{"formula": "α-Ti", "case": "diffusion of the Pt_Ti-V_Ti complex, path: the lowest for long-range travel within one plane", "xc": "PBEsol", "remark": "a rival form or path lies close; this method missed its lab check", "ΔV_m (> 0 if the migration barrier rises under compression) [Å^3]": 0.7, "strain derivative of the migration barrier for biaxial strain in the (001) plane (tensile positive) [meV/%]": -23, "lowest (signed) strain coefficient of the migration energy among orientations, under uniaxial tension along [100] [meV/%]": -38, "upper limit over orientations of the slope of hopping barrier versus tensile strain, uniaxial loading along [100] [meV/%]": 56}